Calculated properties

| Compound | Case | Method | Remark | Isotropic ¹¹⁹Sn hyperfine coupling a [MHz] | Axial ¹¹⁹Sn hyperfine coupling b (A∥ = a + 2b) [MHz] |
|---|---|---|---|---|---|
| rutile tin dioxide | vacancy on the Sn sublattice next to a H interstitial defect (V_Sn–Hᵢ), charge -2, spin 1/2, about C1 symmetry, nucleus: Sn with 6 O at 1.95 to 2.09 Å, 4.74 Å from the atom with the most spin | r2SCAN on HSE06 geometries | the isotropic part lacks core polarization | 19.1 | -1.52 |